First-principles data

When Ni3Au3InSn in Pmm2 is calculated with PET-OMat-S (machine-learned potential), the heat of formation is 0.14 eV atom⁻¹.
When Cr3Mn3Pt2 in P-6m2 (at the lattice parameters of Mo3Mn3Pt2) is calculated with DFT (r2SCAN) (remark: doubtful), the electronic density of states near the Fermi level (within about 0.2 eV) is 1.034 states/eV per atom.